DFT results

With HSE, we obtain for a substitutional H impurity in cubic diamond (carbon) (charge state +1, H relaxed off-center) (remark: from a small supercell, whose images affect the defect strongly) a distance from H to C (the nearest C among the neighbors of H and of its starting site) of 1.05 Å, a stretching force constant between H and C (the nearest C among the neighbors of H and of its starting site) of 35.6 eV/Å², a distance from H to C (the 2nd to 4th nearest C among the neighbors of H and of its starting site) of 1.99 Å and a stretching force constant between H and C (the 2nd to 4th nearest C among the neighbors of H and of its starting site) of 1.4 eV/Å².